Calculated properties

Calculations on a T-phase (P42/nmc) ZrO₂ (101) film with 6 layers of metal ions and vacuum on both sides (1 Al on Zr sites and 1 F on O sites per 45 Å² cell, second cation layer from the surface, unterminated, Miller indices referred to a 3.6 × 3.6 × 5.2 Å cell) with PBEsol on r2SCAN+rVV10 geometries (remark: the same calculation in r2SCAN+rVV10 missed its lab check) yield a dopant segregation energy referenced to the central layers of the film (negative values favour segregation) of -0.233 eV per Al.